GaAsO$_4$·H$_2$O in P$\bar{1}$ by HSE → theoretical minimum direct energy gap 4.90 eV
Pd$_7$Se$_4$ in P2$_1$2$_1$2 by r²SCAN → shear modulus of elasticity 29 GPa, Young's modulus (Y) 81 GPa
TiRhAs in Pnma by r²SCAN → magnetization M 0.00 Bohr magnetons per atom
Cr3RhN in Pm-3m by PBEsol+DMFT at 600 K with a fixed double counting, paramagnetic → theoretical paramagnetic-phase band gap from dynamical mean-field theory 0.0 eV, ratio of the DMFT effective mass to the band mass 2.75, Sommerfeld constant per formula unit calculated within DMFT 54.4 mJ/(mol K²), maximum DMFT instantaneous local moment √⟨m_z²⟩ 2.56 μ_B, largest dynamically screened local magnetic moment along a single axis in the paramagnetic phase (DMFT) 1.50 μ_B
orthorhombic LaFeO3 in Pnma, (121) surface by r²SCAN+U (remark: perhaps lowered by a distortion) → γ$_{surf}$ 1.15 J m⁻²
Ti$_3$W$_2$MoB$_4$ in Amm2 by r²SCAN → mean atomic volume 11.3 Å³/atom
defect chalcopyrite ZnGa$_2$Te$_4$ in I$\bar{4}$ by HSE06+D3 → theoretical electronic band gap 1.65 eV [observed: band gap 1.35 eV (defect chalcopyrite, 298 K, structure assignment uncertain)]
Mn$_2$SiO$_3$(OH)$_2$·H$_2$O in Pca2$_1$ by r²SCAN+U+rVV10 → maximum local moment m$_{max}$ 4.21 μ_B, μ$_{0M}$ 0.00 T, energy of the lowest non-ferromagnetic order relative to the ferromagnetic state -18 meV per magnetic atom
monoclinic Cr3Se4 in C2/m by PBEsol+DMFT at 600 K with a fixed double counting, paramagnetic → theoretical paramagnetic-phase band gap from dynamical mean-field theory 0.0 eV, maximum DMFT instantaneous local moment √⟨m_z²⟩ 3.89 μ_B, largest dynamically screened local magnetic moment along a single axis in the paramagnetic phase (DMFT) 3.72 μ_B
Mn23C6 in Fm-3m by r²SCAN → bulk modulus B 156 GPa
HfSbTe in Immm, (010) surface by r²SCAN+rVV10 → γ$_{surf}$ 0.72 J m⁻²
ZrCuSn in Pnma by r²SCAN → bulk modulus B 122 GPa
TlAgO$_2$ in R$\bar{3}$m by r²SCAN → magnetization M 0.00 Bohr magnetons per atom
chalcopyrite BeSnP$_2$ by HSE → theoretical minimum direct energy gap 1.76 eV
CrP$_2$O$_6$ in C2/c by HSE → mean atomic volume 12.1 Å³/atom
ScMn$_6$Ge$_6$ in P6/mmm, (10$\bar{1}$0) surface by r²SCAN → γ$_{surf}$ 1.44 J m⁻²